Computed values

the reaction (CH3)2NNH2* → N(CH3)2* + NH2* on Ru(0001) precovered with 5.9 Cl per nm² (1.02 nm² cell) was studied in RPBE//rev-vdW-DF2 (remark: any barrier to entering the layer is left out), where its E$_a$,app (from the gas-phase reactant) equals 0.83 eV.